Calculated properties

Calculations on a neutral Ta vacancy in trigonal TaMoS2Se2 (space group P3m1) (24-atom host supercell, chemical potentials taken from the elemental phases) with PBE+D3(BJ) yield an E_form of 4.36 eV.
With PBEsol, we obtain for B2 nickel monoaluminide(110) surface (8.1 Å thick film) a mean nearest-neighbour distance of 2.430 Å, a slab thickness d between the centres of the outermost atoms of 6.225 Å and a minimum distance between any two atoms of 2.386 Å.
With rev-vdW-DF2, we obtain for a sheet of TaSSe (space group P21/m) (2 layers) a calculated energy gap of 0.00 eV. Experimentally, bulk TaSSe (phase not stated) has a band gap of 0 eV (a metal, no gap).
With r2SCAN, we obtain for Sn substituting for Cr in CuCrS2 (space group R3m) (1 in 7) a net spin magnetic moment per cell of 17 Bohr magnetons and a highest spin magnetic moment among all atomic sites of 3.013 Bohr magnetons.
With PBEsol, we obtain for the (010) surface of Fe5Ni (space group Cmmm) (7.8 Å film) an E_surf of 2.75 J m-2.
With PET-MAD-S 1.6 (machine-learned potential), we obtain for a neutral N vacancy in tetragonal Ti2CN (space group P4/mmm) (32-atom host supercell, chemical potentials taken from the elemental phases) an E_form of 2.93 eV.
With PBE0, we obtain for a neutral O vacancy (site 4 of 8) in monoclinic LaScTa2O8 (space group Cm) (24 atoms per supercell) a calculated largest eigenvalue gap in the neighborhood of the Fermi level of 2.948 eV and a calculated energy separation between the highest filled and lowest empty states of 2.729 eV.
Calculations on a neutral N vacancy (next to 1 Mg and 3 Ru) in MgRuN2 (space group R3m) (28-atom cell, from the pure elements) with r2SCAN yield an E_form of 0.68 eV.